Simulation summary

gaseous SbOF⁻, doublet, anion of: fluorooxoantimony by ωB97X-D3(BJ) → harmonic wavenumber (mode 1 of 3 in ascending order) 219 cm-1, harmonic wavenumber (mode 2 of 3 in ascending order) 482 cm-1, harmonic wavenumber (mode 3 of 3 in ascending order) 816 cm-1
N vacancy near the interface of Si₃N₄ on the polar faces of GaN, 3.9 Å into the GaN from interface 1, the Ga face, (0001), of GaN against Si3N4, total charge +1, reaction: the N vacancy + H2 → 2 H on its cations by DFT-r2SCAN (remark: one path at one site in one model; only H's modes are counted; not checked against measurements) → zero-point correction to the forward barrier (with hydrogen) -0.102 eV, zero-point correction to the forward barrier (with deuterium) -0.072 eV, zero-point correction to the reverse barrier (with hydrogen) -0.026 eV, zero-point correction to the reverse barrier (with deuterium) -0.019 eV, zero-point correction to the reaction energy (with hydrogen) -0.076 eV, zero-point correction to the reaction energy (with deuterium) -0.053 eV
Ru_Zr in ZrSi₂(021) (Si-terminated, site depth 4.3 Å), axes c < a < b by rev-vdW-DF2 (remark: this method missed its lab check on pure metals) → substitution energy (Ru taken from solid Ru, Zr returned to solid Zr) 2.77 eV, segregation energy (from the like site 4.6 Å deep, negative if this site is favored) 0.08 eV
hcp Ru (P63/mmc), r2SCAN structure by HSE06 + Boltzmann transport with a constant relaxation time (remark: the same calculation in r2SCAN missed its lab check on Hall coefficients for a constant mean free path) → ordinary weak-field Hall coefficient at 295 K (negative if electron-like) (field along a) 0.869 ×10⁻¹⁰ m³/C, ordinary weak-field Hall coefficient at 295 K (negative if electron-like) (field along c) 0.724 ×10⁻¹⁰ m³/C, ordinary weak-field Hall coefficient at 295 K (negative if electron-like) (averaged over directions) 0.820 ×10⁻¹⁰ m³/C
the gas-phase dissociative ionization e⁻ + InMe(vinyl) → InMe⁺ + C2H3 + 2 e⁻ by B2GP-PLYP-D3(BJ)//ωB97X-D3(BJ) (remark: not checked against measurements) → thermochemical threshold energy at 0 K 8.74 eV
α-quartz SiO2(0001) with 9.7 F per nm², etch step (*O)2SiF2 + H2O(g) → (*O)SiF2(OH) + *OH (H2O breaking the Si-O back bond), 1.44 nm² cell by HSE06-D3(BJ)//r2SCAN+rVV10 with a CCSD(T) cluster correction (remark: not checked against measurements) → adsorption energy before reaction (negative if bound) -0.28 eV, reaction energy (from the separated reactants to the product) -0.05 eV
amorphous In-Zn oxide (In:Zn = 5:1), In atom (bonded to 6 O; to 5 O without the defect; 2.61 Å from the defect) at interstitial H (charge -1; as a hydroxyl; nearest metals In at 2.5 Å, In at 2.6 Å, In at 2.6 Å, In at 2.7 Å and In at 3.0 Å) by HSE06 on r2SCAN geometries (remark: such values missed their lab check, which had only other elements; a learned potential made the glass; it may ionize in a larger cell; metals trap two of the electrons, and in HSE06 such forms are almost never as stable as charge +1; includes a lasting rearrangement of the glass) → quadrupole coupling C_Q of ¹¹⁵In 244 MHz
intermediate minimum on the potential energy surface for the gas-phase ligand exchange ZnCl₂ + BH₃ → ZnHCl + BH₂Cl, singlet, with both the reactant and the product bonds by ωB97X-D3(BJ) → entropy at 298 K and 1 bar relative to the separated reactants -116.7 J/(mol K), Zn-B distance (additional bond between the two reactants) 2.37 Å, Zn-B Mayer bond order (additional bond between the two reactants) 0.18, total Hirshfeld charge on the first reactant's atoms 0.20 e
Cl/Si(100)-(2×1) with Cl-Si-Si-Cl dimers, etch step (*Si)2(*SiCl)Si• + FNO(g) → (*Si)2(*SiCl)SiF + NO(g) (the dangling bond taking F from FNO), in-plane cell area of 1.18 nm² by HSE06-D3(BJ)//r2SCAN+rVV10 with a ωB97M-V cluster correction (remark: not checked against measurements) → reaction energy (from the separated reactants to the separated products) -3.17 eV
clean (110) surface of tungsten, reaction MoCl5 → MoCl4* + Cl* at a full inhibitor layer of butylphosphonic acid (bound by BuPO3H2 → PC4H10O3* + ½ H2; 5.4 per nm²), supercell area of 1.48 nm² by r2SCAN+rVV10 (remark: not checked against measurements; an unconfirmed saddle) → transition-state energy (relative to the separated reactants) -1.02 eV, shift of the transition-state energy by the inhibitor (inhibited less uninhibited surface, each at its best site) 5.74 eV
clean Cu₂O(111), ordered monolayer of the thiol C12H10S (R-SH → RS* + H*, R = biphenyl-4-yl, H* on a surface anion), surface density 4.84 molecules per nm², 3 in each cell by r2SCAN+rVV10 on rev-vdW-DF2 geometries (remark: this kind of calculation missed its lab check; such changes were mostly too negative; a non-stoichiometric surface may be more stable; the molecules pull a cation off the surface, and may etch it) → change in work function on coating (the step in the vacuum level, with no band bending) -1.45 eV
isomerization of cyclic CCCHCHCH(ads) to CHCHCHCC(ads) over Ni/Si-terminated NiSi (111) by optB88-vdW//rev-vdW-DF2 (remark: not checked against measurements) → reaction energy (each species adsorbed separately) 0.69 eV
amorphous HfO₂ bearing 6.7 OH groups per square nanometer, C atom (bonded to 3 H and Al, and to Hf of the surface) of intact adsorbed AlMe3, adsorption density 0.84 nm⁻² by r2SCAN+rVV10 (remark: one small patch, and a learned potential made the glass; a bond of the surface opens) → shortest bond length C-H 1.09 Å, longest bond length C-H 1.10 Å, bond length C-Al 2.07 Å, bond length C-Hf (to the surface) 2.71 Å, height above the adsorbate-free surface's top heavy atom 1.0 Å
amorphous In-Ga-Zn oxide (In:Ga:Zn = 2:2:1), Ga atom (bonded to 4 O at 1.82 to 1.90 Å) (the higher in coupling of 2 such), defect-free, quenched sample 4 by LAK on r2SCAN geometries (remark: such values missed their lab check; a learned potential made the glass) → quadrupole coupling C_Q of ⁷¹Ga 16.9 MHz
ScAl₇N₈ (Cm, monoclinic), Na at an interstitial site (Naᵢ), chemically ordered alloy by DFT-HSE06 (remark: a lower state may be missing; the carriers may be the host's own; a further charge may be stable; this method missed its lab check) → highest stable charge 1 e, lowest stable charge 0.00 e
elementary step CH₃O* + * → HCHO* + H* on Ir(211) by harmonic transition-state theory on optB88-vdW//rev-vdW-DF2 (remark: the same calculation in rev-vdW-DF2 missed its lab check on barriers) → log10 of the forward rate constant in s⁻¹ (200 °C) 8.4, log10 of the forward rate constant in s⁻¹ (300 °C) 9.2, log10 of the forward rate constant in s⁻¹ (400 °C) 9.7, log10 of the backward rate constant in s⁻¹ (300 °C, per site at unit coverages) 4.9
unsupported 6-cation-layer slab model of the rutile (P42/mnm) GeO₂ (101) surface, 2×1 slab model with a 46 Å² cross section, 5 H₂O added to each of its two faces by r2SCAN+rVV10 (remark: not checked against measurements) → change from the bulk in the spacing between cation layers 1 and 2 (counted from the surface, mean of both faces) 0.5 %, change from the bulk in the spacing between cation layers 2 and 3 (counted from the surface, mean of both faces) -0.1 %, change from the bulk in the spacing between cation layers 3 and 4 (counted from the surface, mean of both faces) 0.0 %
gas-phase dissociative attachment (e + AlH(NH₂) → NH₂⁻ + AlH) by r2SCAN-D4//ωB97X-D3(BJ) (remark: not checked against measurements) → thermochemical threshold energy at 0 K 2.73 eV
In-Zn-O in the amorphous phase (In:Zn at. ratio 1:3), Zn atom (neighbours O at 1.96, 1.96 and 2.08 Å; H at 1.67 Å; nearest metal Zn at 2.76 Å; 1.67 Å from the defect) at an O vacancy holding two H (charge +2; as one H on metal and a hydroxyl; the missing O was bonded to 1 In and 3 Zn; nearest metals Zn at 2.0 Å, Zn at 2.3 Å, Zn at 2.4 Å, In at 2.4 Å and Zn at 3.2 Å) by DFT-r2SCAN (remark: such values missed their lab check; a learned potential made the glass) → quadrupole coupling C_Q of ⁶⁷Zn 16.9 MHz, field-gradient asymmetry η 0.06
Al2Lu (Fd-3m) by RPBE + defect scattering theory (remark: not checked against measurements; this defect holds the excess only below a site fraction of about 1e-11 at 400 °C) → residual resistivity per at.% of excess Lu (dilute limit, with Al vacancy as the compensating defect) 69.9 μΩ cm
reaction HF + SiF₂(SiH₃)₂ → SiF₃(SiH₃) + SiH₄ in aqueous solution, in pure water, 1 M undissociated molecules, continuum solvation only by LC-ωPBE-D3(BJ)/SMD//B3LYP-D4 (remark: checked against only a few measurements; the continuum hydrates HF too weakly) → Gibbs energy of reaction at 25 °C -142.3 kJ/mol
nitrogen-decorated oxygen vacancy close to the a-Al₂O₃/bixbyite-In₂O₃(001) interface, within non-crystalline Al₂O₃, 1.2 Å from interface no. 1 by HISS (remark: one site in one model; a lower structure may be missing; not checked against measurements) → passivation reaction energy (negative if exothermic) exchanging atoms with N2 molecules (Fermi level at mid-gap of bixbyite In2O3) 3.55 eV, passivation reaction energy (negative if exothermic) from NH3, releasing 3/2 H2 (Fermi level at mid-gap of bixbyite In2O3) 4.78 eV
gaseous IrO2 by PBE0-D3(BJ) → dipole moment 0.52 D, HOMO energy -8.54 eV, calculated HOMO-LUMO gap 3.10 eV, zero-point energy 13.0 kJ/mol, standard entropy at 298 K 278 J/(mol K)
4H-carborundum, P at an interstitial site (Pᵢ), 4H phase at 300 K, 1 × 10^20 cm^-3 of defects with charge +1, in the relaxation time approximation, ignoring scattering by free carriers by HSE06 (partly with r2SCAN force constants) + T-matrix and Boltzmann transport (remark: the same calculation in r2SCAN missed its lab check on dopants that give free carriers; the defect's scattering is probably a little low; from a small supercell, whose images affect the defect strongly) → phonon frequency (below which 50% of the heat is carried) 2.4 THz, phonon mean free path (below which 50% of the heat is carried) 2100 nm